First-principles data

| formula | space group | case | method | work function [eV] |
|---|---|---|---|---|
| ZrTiPd2 | P4/mmm | (110) surface, 13.0 Å film | r2SCAN meta-GGA | 3.86 |
| AgMnSe2 | P-3m1 | (11-20) surface, 3.8 Å film | DFT (PBEsol) | 5.09 |